First-principles data

[ωB97M-V/SMD//B3LYP-D4 with 12 explicit outer waters] displacement of H2O from neutral [CdF2(H2O)4] by F⁻ in water to give the [CdF3(H2O)3]⁻ anion (remark: this method missed its lab check; the method's mean absolute error on like measurements is 1.8 log units): log10 of the association constant at 25 °C = 2.1, ΔG°_rxn(25 °C) = -12.2 kJ mol⁻¹
[PBE0-D3(BJ)/SMD//B3LYP-D4 with no outer waters] the aqueous equilibrium [La(H2O)9]³⁺ + HPO4²⁻ ⇌ [La(HPO4)(H2O)8]⁺ + H2O, ligand, in any protonation state: phosphate (remark: the same calculation in ωB97M-V/SMD missed its lab check; the method's mean absolute error on like measurements is 8.8 log units): log10 of the association constant at 25 °C = 12.2
[PBE0-D3(BJ)/SMD//B3LYP-D4 with no outer waters] [AlF2(H2O)4]⁺(aq) + F⁻(aq) ⇌ [AlF3(H2O)3](aq) + H2O (remark: the same calculation in ωB97M-V/SMD missed its lab check; the method's mean absolute error on like measurements is 8.8 log units): log10 of the association constant at 25 °C = 19.3
[PBE0-D3(BJ)/SMD//B3LYP-D4 with 12 explicit outer waters] reaction [Pt(H2O)4]²⁺ + C3H3N2⁻ ⇌ [Pt(C3H4N2)(OH)(H2O)2]⁺ + H2O in aqueous solution, ligand, in any protonation state: imidazole (remark: the same calculation in ωB97M-V/SMD missed its lab check; the method's mean absolute error on like measurements is 2.2 log units): log10 of the association constant at 25 °C = 26.1
[r2SCAN-D4/SMD//B3LYP-D4 with no outer waters] reaction [Pd(H2O)4]²⁺ + CH2N5⁻ ⇌ [Pd(CH3N5)(OH)(H2O)2]⁺ + H2O in aqueous solution, ligand, in any protonation state: 5-aminotetrazolate (remark: the same calculation in ωB97M-V/SMD missed its lab check; the method's mean absolute error on like measurements is 8.8 log units): log10 of the association constant at 25 °C = 21.9
[LC-ωPBE-D3(BJ)/SMD//B3LYP-D4 with no outer waters] [Zn(H2O)6]²⁺(aq) + CH5N(aq) ⇌ [Zn(CH5N)(H2O)5]²⁺(aq) + H2O, ligand, in any protonation state: methylamine (remark: the same calculation in ωB97M-V/SMD missed its lab check; the method's mean absolute error on like measurements is 8.8 log units): log10 of the association constant at 25 °C = 4.4
[ωB97M-V/C-PCM//B3LYP-D4 with no outer waters] displacement of H2O from [FeF4(H2O)2]⁻ by F⁻ to form [FeF5(H2O)]²⁻ in water (remark: the same calculation in ωB97M-V/SMD missed its lab check): log10 of the association constant at 25 °C = 9.0
[LC-ωPBE-D3(BJ)/SMD//B3LYP-D4 with no outer waters] [Cu(C2H8N2)(H2O)3]²⁺(aq) + C2H8N2(aq) ⇌ [Cu(C2H8N2)2(H2O)2]²⁺(aq) + H2O, ligand, in any protonation state: ethylenediamine (remark: the same calculation in ωB97M-V/SMD missed its lab check; the method's mean absolute error on like measurements is 8.8 log units): log10 of the association constant at 25 °C = 17.3
[r2SCAN-D4/SMD//B3LYP-D4 with no outer waters] aqueous complex formation ([Sn(H2O)5]^2+ + NH3 = [Sn(NH3)(H2O)5]^2+) (remark: the same calculation in ωB97M-V/SMD missed its lab check; the method's mean absolute error on like measurements is 8.8 log units): log10 of the association constant at 25 °C = 5.6
[ωB97M-V/SMD//B3LYP-D4 with 12 explicit outer waters] [In(NH3)5(H2O)]³⁺ + NH3 ⇌ [In(NH3)6]³⁺ + H2O in water (remark: this method missed its lab check; the method's mean absolute error on like measurements is 1.8 log units): log10 of the association constant at 25 °C = 1.8, ΔG°_rxn(25 °C) = -10.4 kJ mol⁻¹
[PBE0-D3(BJ)/SMD//B3LYP-D4 with 12 explicit outer waters] aqueous-phase ligand substitution [Co(H2O)6]²⁺ + C2O4²⁻ → [Co(C2O4)(H2O)4] + 2 H2O, ligand, in any protonation state: oxalate (remark: the same calculation in ωB97M-V/SMD missed its lab check; the method's mean absolute error on like measurements is 2.2 log units): log10 of the association constant at 25 °C = 9.8
[DLPNO-CCSD(T)/CBS//B3LYP-D4 plus ωB97M-V/SMD solvation with no outer waters] [Al(H2O)6]^3+ + SO4^2- = [Al(SO4)(H2O)5]^+ + H2O (aqueous), ligand, in any protonation state: sulfate (remark: the same calculation in ωB97M-V/SMD missed its lab check; the method's mean absolute error on like measurements is 9.5 log units): log10 of the association constant at 25 °C = 18.0
[ωB97M-V/SMD//B3LYP-D4 with 12 explicit outer waters] solution equilibrium [In(H2O)6]^3+ + C2H7NO <=> [In(C2H7NO)(H2O)4]^3+ + 2 H2O with water as the solvent, ligand, in any protonation state: ethanolamine (remark: this method missed its lab check; the method's mean absolute error on like measurements is 1.8 log units; a structure keeps a stray imaginary mode): log10 of the association constant at 25 °C = 5.4, ΔG°_rxn(25 °C) = -30.6 kJ mol⁻¹
[ωB97M-V/C-PCM//B3LYP-D4 with no outer waters] the aqueous equilibrium [CeCl(H2O)7]²⁺ + Cl⁻ ⇌ [CeCl2(H2O)7]⁺ (remark: the same calculation in ωB97M-V/SMD missed its lab check): log10 of the association constant at 25 °C = 6.6
[ωB97M-V/SMD//B3LYP-D4 with 12 explicit outer waters] formation of [Sr(C6H5O7)(H2O)5]⁻ from [Sr(H2O)9]²⁺ and C6H5O7³⁻ with release of 4 H2O in aqueous solution, ligand, in any protonation state: citrate (remark: this method missed its lab check; the method's mean absolute error on like measurements is 1.8 log units): log10 of the association constant at 25 °C = 6.8, ΔG°_rxn(25 °C) = -39.0 kJ mol⁻¹
[r2SCAN-D4/SMD//B3LYP-D4 with 12 explicit outer waters] ligand substitution [Co(H2O)6]²⁺ + C4H4O4²⁻ ⇄ [Co(C4H4O4)(H2O)5]⁰ + H2O in aqueous medium, ligand, in any protonation state: succinate (remark: the same calculation in ωB97M-V/SMD missed its lab check; the method's mean absolute error on like measurements is 1.9 log units): log10 of the association constant at 25 °C = 6.8
[ωB97M-V/C-PCM//B3LYP-D4 with no outer waters] ligand substitution [Co(H2O)6]²⁺ + SO4²⁻ ⇄ [Co(SO4)(H2O)5]⁰ + H2O in aqueous medium, ligand, in any protonation state: sulfate (remark: the same calculation in ωB97M-V/SMD missed its lab check): log10 of the association constant at 25 °C = 16.4
[PBE0-D3(BJ)/SMD//B3LYP-D4 with no outer waters] [Ce(H2O)8]³⁺ + H2PO4⁻ ⇌ [Ce(H2PO4)(H2O)7]²⁺ + H2O in water, ligand, in any protonation state: phosphate (remark: the same calculation in ωB97M-V/SMD missed its lab check; the method's mean absolute error on like measurements is 8.8 log units): log10 of the association constant at 25 °C = 5.6
[ωB97M-V/C-PCM//B3LYP-D4 with no outer waters] aqueous equilibrium [NbF6]⁻ + F⁻ ⇌ [NbF7]²⁻ (remark: the same calculation in ωB97M-V/SMD missed its lab check): log10 of the association constant at 25 °C = 6.7
[PBE0-D3(BJ)/SMD//B3LYP-D4 with no outer waters] the aqueous equilibrium [Mn(H2O)6]³⁺ + F⁻ ⇌ [MnF(H2O)5]²⁺ + H2O (remark: the same calculation in ωB97M-V/SMD missed its lab check; the method's mean absolute error on like measurements is 8.8 log units): log10 of the association constant at 25 °C = 29.4
[PBE0-D3(BJ)/SMD//B3LYP-D4 with 12 explicit outer waters] reaction [Fe(CH3N5)(OH)(H2O)4]²⁺ + CH2N5⁻ ⇌ [Fe(CH3N5)2(OH)2(H2O)2]⁺ + H2O in aqueous solution, ligand, in any protonation state: 5-aminotetrazolate (remark: the same calculation in ωB97M-V/SMD missed its lab check; the method's mean absolute error on like measurements is 2.2 log units): log10 of the association constant at 25 °C = 1.7
[ωB97M-V/SMD//B3LYP-D4 with 12 explicit outer waters] the aqueous equilibrium [Fe(H2O)6]²⁺ + C6H4N3⁻ ⇌ [Fe(C6H4N3)(H2O)5]⁺ + H2O, ligand, in any protonation state: benzotriazole (remark: this method missed its lab check; the method's mean absolute error on like measurements is 1.8 log units): log10 of the association constant at 25 °C = 4.0, ΔG°_rxn(25 °C) = -22.7 kJ mol⁻¹
[PBE0-D3(BJ)/SMD//B3LYP-D4 with 12 explicit outer waters] the aqueous equilibrium [Ni(H2O)6]²⁺ + C10H12N2O8⁴⁻ ⇌ [Ni(C10H12N2O8)(H2O)]²⁻ + 5 H2O, ligand, in any protonation state: ethylenediaminetetraacetate (remark: the same calculation in ωB97M-V/SMD missed its lab check; the method's mean absolute error on like measurements is 2.2 log units; a species may have a lower form): log10 of the association constant at 25 °C = 36.9
[PBE0-D3(BJ)/SMD//B3LYP-D4 with 12 explicit outer waters] reaction [Fe(H3SiO4)(H2O)5]²⁺ + H3SiO4⁻ ⇌ [Fe(H3SiO4)2(H2O)4]⁺ + H2O in aqueous solution, ligand, in any protonation state: silicate (remark: the same calculation in ωB97M-V/SMD missed its lab check; the method's mean absolute error on like measurements is 2.2 log units): log10 of the association constant at 25 °C = 4.6
[DLPNO-CCSD(T)/CBS//B3LYP-D4 plus ωB97M-V/SMD solvation with no outer waters] aqueous-phase ligand substitution [Hg(H2O)6]²⁺ + C2O4²⁻ → [Hg(C2O4)(H2O)3] + 3 H2O, ligand, in any protonation state: oxalate (remark: the same calculation in ωB97M-V/SMD missed its lab check; the method's mean absolute error on like measurements is 9.5 log units): log10 of the association constant at 25 °C = 18.8
[PBE0-D3(BJ)/SMD//B3LYP-D4 with 12 explicit outer waters] [Ga(H2O)6]³⁺ + CH5N ⇌ [Ga(CH5N)(H2O)5]³⁺ + H2O in water, ligand, in any protonation state: methylamine (remark: the same calculation in ωB97M-V/SMD missed its lab check; the method's mean absolute error on like measurements is 2.2 log units): log10 of the association constant at 25 °C = 7.0
[ωB97M-V/SMD//B3LYP-D4 with no outer waters] the aqueous equilibrium [Cd(NO3)(H2O)5]⁺ + NO3⁻ ⇌ [Cd(NO3)2(H2O)4] + H2O, ligand, in any protonation state: nitrate (remark: this method missed its lab check; the method's mean absolute error on like measurements is 8.1 log units): log10 of the association constant at 25 °C = 0.8, ΔG°_rxn(25 °C) = -4.8 kJ mol⁻¹
[DLPNO-CCSD(T)/CBS//B3LYP-D4 plus ωB97M-V/SMD solvation with no outer waters] reaction of [Zn(C2H7NO)(H2O)4]²⁺ with C2H7NO in water to give [Zn(C2H7NO)2(H2O)2]²⁺ and 2 H2O, ligand, in any protonation state: ethanolamine (remark: the same calculation in ωB97M-V/SMD missed its lab check; the method's mean absolute error on like measurements is 9.5 log units): log10 of the association constant at 25 °C = 6.3
[ωB97M-V/SMD//B3LYP-D4 with no outer waters] aqueous-phase ligand substitution [Cu(H2O)6]²⁺ + C7H4O3²⁻ → [Cu(C7H4O3)(H2O)4] + 2 H2O, ligand, in any protonation state: salicylate (remark: this method missed its lab check; the method's mean absolute error on like measurements is 8.1 log units): log10 of the association constant at 25 °C = 25.6, ΔG°_rxn(25 °C) = -146.3 kJ mol⁻¹
[ωB97M-V/SMD//B3LYP-D4 with no outer waters] reaction [Cr(HO2)(H2O)5]²⁺ + HO2⁻ ⇌ [Cr(HO2)2(H2O)4]⁺ + H2O in aqueous solution, ligand, in any protonation state: peroxide (remark: this method missed its lab check; the method's mean absolute error on like measurements is 8.1 log units): log10 of the association constant at 25 °C = 18.5, ΔG°_rxn(25 °C) = -105.7 kJ mol⁻¹
[ωB97M-V/SMD//B3LYP-D4 with no outer waters] [CuF(H2O)5]⁺(aq) + F⁻(aq) ⇌ [CuF2(H2O)4](aq) + H2O (remark: this method missed its lab check; the method's mean absolute error on like measurements is 8.1 log units): log10 of the association constant at 25 °C = 13.3, ΔG°_rxn(25 °C) = -75.9 kJ mol⁻¹
[ωB97M-V/C-PCM//B3LYP-D4 with no outer waters] aqueous equilibrium [Co(H2O)6]²⁺ + P2O7⁴⁻ ⇌ [Co(P2O7)(H2O)4]²⁻ + 2 H2O, ligand, in any protonation state: pyrophosphate (remark: the same calculation in ωB97M-V/SMD missed its lab check): log10 of the association constant at 25 °C = 41.3